DFT results

[HSE06 hybrid DFT] orthorhombic Li₂PbSSe₂ (Cmc2₁): volume per atom = 25.5 A^3/atom
[r2SCAN meta-GGA] hexagonal Ag₄CuAl₅ (P6̄m2): volume per atom = 15.8 A^3/atom